Simulation summary

In experiments on V2GaC (P63/mmc), the density is 6.39 g/cm³ (theoretical density from lattice parameters) and a = 2.93, c = 12.84 Å (MAX phase). V2GaC [P63/mmc] was studied in r2SCAN, where its crystal density equals 6.471 g/cc, its mean nearest-neighbour distance equals 2.180 Å, its cell parameter a equals 2.917 Å, its c-axis length equals 12.79 Å and its shortest distance between gallium and a neighbouring atom equals 2.692 Å.